DFT results

Cr2PdB2 (space group Immm)
functional: MACE-MPA-0 (machine-learned potential)
remark: not the ground state; without LO-TO splitting
top optical phonon: 875 cm⁻¹

ordered AuBTe0.25S0.25Se1.5 (space group P1)
functional: HSEsol
calculated band gap: 1.29 eV